First-principles data

DFT (r2SCAN) run on 4H-SiC, Er substituting for C, at the 2a Wyckoff position with 4 Si nearest neighbours, average distance 1.89 Å finished: QTAIM charge of the Er atom with the defect in the +5 charge state = 1.71 e, QTAIM charge of the Er atom with the defect in the +4 charge state = 1.60 e, QTAIM charge of the Er atom with the defect in the +3 charge state = 1.25 e, QTAIM charge of the Er atom with the defect in the +2 charge state = 1.17 e, QTAIM charge of the Er atom with the defect in the +1 charge state = 1.11 e, QTAIM charge of the Er atom with the defect in the -1 charge state = 1.31 e
rev-vdW-DF2//r²SCAN+rVV10 run on WF6 adsorbed on bare α-Al2O3(0001), coverage 0.73 per nm², reacted: split into WF4 (on Al and O) and 2 × F (on Al), 2 W-F bonds opened (remark: not checked against measurements; other products may be lower) finished: reactive adsorption energy from the gas (negative if exothermic) = -3.44 eV